Calculated properties

Formula, Theory, Result
copper gallium telluride (110)/gallium antimonide (110) heterointerface, r2SCAN+rVV10 with dielectric-dependent hybrid r2SCAN band edges, valence offset (film less substrate) -0.26 eV
InGaAs₂(001) [zincblende (100)]/calcium hydride chloride (001) heterointerface, r2SCAN+rVV10 with HSE06 band edges, valence offset (film less substrate) 2.28 eV; conduction offset (film less substrate) -2.08 eV